Calculations on the point defect Pt_Te^× (site 2 of 2) in ordered PtSe1.5Te0.5 (P1) (36-atom simulation cell) with rVV10 yield an average DOS within approximately ±0.4 eV of the Fermi level of 0.308 states/eV per atom.
Calculations on As substituting for Al in Fe2Al3Si (Fd-3m) (1 in 12) with DFT (r2SCAN) yield an average DOS within approximately ±0.4 eV of the Fermi level of 0.504 states/eV per atom.
Calculations on Al substituting for Ni in NiSi (Pmmn) (1 in 16) with N12 yield an average DOS within approximately ±0.4 eV of the Fermi level of 0.362 states/eV per atom.
Calculations on a neutral Zr-on-Bi antisite in Zr6FeBi2 (P31m) (27-atom cell) with hybrid DFT (HSE06) yield an average DOS within approximately ±0.4 eV of the Fermi level of 0.717 states/eV per atom.
Calculations on a neutral Ga-on-Sn antisite in Ga5AlSn (P4/mmm) (28-atom cell) with DFT-PBEsol yield an average DOS within approximately ±0.4 eV of the Fermi level of 0.413 states/eV per atom.
Calculations on Sc3ZnO (Pm-3m) with DFT (LDA) yield an average DOS within approximately ±0.4 eV of the Fermi level of 0.535 states/eV per atom.
With DFT-PBEsol, we obtain for CaIn2SnTe4 (P2/m) an average DOS within approximately ±0.4 eV of the Fermi level of 0.436 states/eV per atom.
With vdW-DF2, we obtain for La2ZrTiSi2 (P-4m2) an average DOS within approximately ±0.4 eV of the Fermi level of 1.246 states/eV per atom.
Calculations on the point defect Y_Ca in Sr2CaTaO6 (P2_1/c) (1 of 4 replaced) with r2SCAN+SOC yield an average DOS within approximately ±0.4 eV of the Fermi level of 0.921 states/eV per atom.
Calculations on SrPtCuZn (R3m) with OFR2 (remark: doubtful) yield an average DOS within approximately ±0.4 eV of the Fermi level of 0.367 states/eV per atom.
Calculations on Na substituting for Ti in D019 Ti3In (P63/mmc) (5.56% Na) with DFT-PBEsol yield an average DOS within approximately ±0.4 eV of the Fermi level of 1.270 states/eV per atom.
Calculations on the point defect V_O^× (next to 1 Al and 1 Fe) in Sr2FeAlO6 (P4/mmm) (40-atom simulation cell) with hybrid DFT (HSE06) yield an average DOS within approximately ±0.4 eV of the Fermi level of 0.090 states/eV per atom, a spin polarization P close to the Fermi level of 20.36 % and a maximum local spin moment of 3.293 μB.
With hybrid DFT (HSE06), we obtain for the point defect P_Sn in GeSi5C5Sn (Pm) (1 of 4 replaced) an average DOS within approximately ±0.4 eV of the Fermi level of 0.080 states/eV per atom.
With DFT-PBEsol, we obtain for the point defect Ag_Cu (6-fold site) in ScCu5 (P6/mmm) (1 of 30 replaced) an average DOS within approximately ±0.4 eV of the Fermi level of 0.578 states/eV per atom.
Calculations on the point defect Mn_Ni in C15 CeNi2 (1 of 16 replaced) with DFT (r2SCAN) yield an average DOS within approximately ±0.4 eV of the Fermi level of 1.822 states/eV per atom.
Calculations on Ba3Zr2TaO9 (P-3m1) with hybrid DFT (HSE06) yield an average DOS within approximately ±0.4 eV of the Fermi level of 0.171 states/eV per atom.
Calculations on a neutral Ge vacancy (site 2 of 2) in Sr2AuGe3 (Fmmm) (24-atom cell) with r2SCAN+SOC yield an average DOS within approximately ±0.4 eV of the Fermi level of 0.302 states/eV per atom.
Calculations on TiMo2NbC4 (P-1) with rev-vdW-DF2 yield an average DOS within approximately ±0.4 eV of the Fermi level of 0.317 states/eV per atom.
Calculations on Hf3ZrSe6Te2 (P2/m) with r2SCAN+D3(BJ) yield an average DOS within approximately ±0.4 eV of the Fermi level of 0.129 states/eV per atom.
With HSE12, we obtain for NiCuZnAl (P4mm) an average DOS within approximately ±0.4 eV of the Fermi level of 0.238 states/eV per atom.
Calculations on a neutral Ni-on-P antisite in Ti5Ni4P4 (P-1) (26-atom cell) with BEEF-vdW yield an average DOS within approximately ±0.4 eV of the Fermi level of 0.733 states/eV per atom.
With DFT-PBEsol, we obtain for Ca2Pd3Sn2 (R3m) an average DOS within approximately ±0.4 eV of the Fermi level of 0.518 states/eV per atom, a Hill-averaged shear modulus GH of 29.58 GPa, a modulus of elasticity (Hill average) of 78.78 GPa, an elastic modulus C11 of 124.3 GPa, an elastic modulus C12 of 72.35 GPa and an elastic modulus C13 of 54.00 GPa.
Calculations on the point defect Vac_V^× (site 1 of 3) in V3Rh5 (Amm2) (32-atom simulation cell) with DFT-PBEsol yield an average DOS within approximately ±0.4 eV of the Fermi level of 1.031 states/eV per atom, a spin polarization P close to the Fermi level of 0.06 %, a total magnetization of the cell of 1.045 μB and a maximum local spin moment of 0.283 μB.
Calculations on Sb substituting for Te (site 2 of 3) in HfZrSeTe3 (Cm) (1 in 18) with HSE06+D3(BJ) yield an average DOS within approximately ±0.4 eV of the Fermi level of 0.141 states/eV per atom.
With HISS, we obtain for ordered YTe0.5Se0.5 (P4mm) an average DOS within approximately ±0.4 eV of the Fermi level of 0.415 states/eV per atom.
With HSEsol, we obtain for Al2MoW4 (R-3m) an average DOS within approximately ±0.4 eV of the Fermi level of 0.484 states/eV per atom and a mixing enthalpy with respect to R-3m Al2W5 and R-3m Al2Mo5 of -30.57 meV/atom.
With hybrid DFT (HSE06), we obtain for the point defect Si_Al (6-fold site) in Sc3Cu2Al7 (C2/m) (1 of 21 replaced) an average DOS within approximately ±0.4 eV of the Fermi level of 0.299 states/eV per atom.
With DFT-PBEsol, we obtain for HfCoGe (Pnma) an average DOS within approximately ±0.4 eV of the Fermi level of 0.696 states/eV per atom.
Calculations on the point defect V_Ag^× in Pd2AgZn (P4/mmm) (32-atom simulation cell) with hybrid DFT (HSE06) yield an average DOS within approximately ±0.4 eV of the Fermi level of 0.191 states/eV per atom.
With AM05, we obtain for the point defect W_Hf in HfNi2Si2 (I4/mmm) (1 of 9 replaced) an average DOS within approximately ±0.4 eV of the Fermi level of 0.529 states/eV per atom.
Calculations on the point defect Pd_Ni in C1b NiMnSb (1 of 8 replaced) with DFT-PBEsol yield an average DOS within approximately ±0.4 eV of the Fermi level of 0.305 states/eV per atom, a spin polarization P close to the Fermi level of 64.17 %, a total magnetization of the cell of 32 μB and a maximum local spin moment of 3.660 μB.
With hybrid DFT (HSE06), we obtain for a neutral Ca vacancy (site 1 of 2) in Ca3Pd2As4 (C2/m) (36-atom cell) (remark: doubtful) an average DOS within approximately ±0.4 eV of the Fermi level of 0.325 states/eV per atom.